Computed values

Within optB88-vdW//rev-vdW-DF2, BCl<sub>2</sub> on Ru(0001) with 23.6 preadsorbed B atoms per nm² (slab cell with a surface area of 1.02 nm²) (remark: the same calculation in rev-vdW-DF2 missed its lab check on clean surfaces; the layer has a lower arrangement that the search missed; the search may have missed a lower arrangement of the layer) is found to have a formation energy referenced to gas-phase HCl, BH<sub>3</sub> and H<sub>2</sub> of -3.04 eV. the gas-phase dissociative electron attachment e⁻ + SbH2Et → SbH2 + C2H5⁻ was studied in B2GP-PLYP-D3(BJ)//ωB97X-D3(BJ) (remark: not checked against measurements), where its E<sub>th</sub> (thermochemical, 0 K) equals 2.55 eV. the gas-phase dissociation MoO2Cl(OH) → MoO2Cl + OH was studied in ωB97M-V//ωB97X-D3(BJ) (remark: not checked against measurements), where its 0 K bond dissociation energy equals 4.50 eV. Cleavage on the (0001) plane of Pd<sub>2</sub>Al<sub>3</sub> (space group P-3m1, trigonal) (D513 structure, cut between atomic planes 1.50 Å apart, with Al outermost on both sides) was studied in PBEsol on rescaled r²SCAN geometries (remark: not checked against measurements), where its work of cleavage into two relaxed (1×1) surfaces equals 3.19 J/m2, its unrelaxed work of separation (both surfaces combined) equals 3.29 J/m2 and its ideal cleavage strength (rigid separation, estimated at the opening where the r2SCAN stress peaks) equals 20.9 GPa.